Computed values

Q: What does r²SCAN+rVV10 give for Bi₂O₂ICl (P4/nmm, No. 129)?
A: The crystal density is 7.89 g/cc, the decomposition energy (negative if stable) is 4 meV per atom and the crystal binding energy relative to isolated atoms is 3.56 eV atom⁻¹.

Task: estimate the phonons alone in PBEsol, with the spins held in order, at 300 K result for Gd2Mn2Ni5Cu3 (P2/m).
Answer: resistivity due to electron-phonon scattering at 300 K 18.62 μΩ-cm and electronic mean free path ℓ (300 K, phonon scattering only) 11.6 nm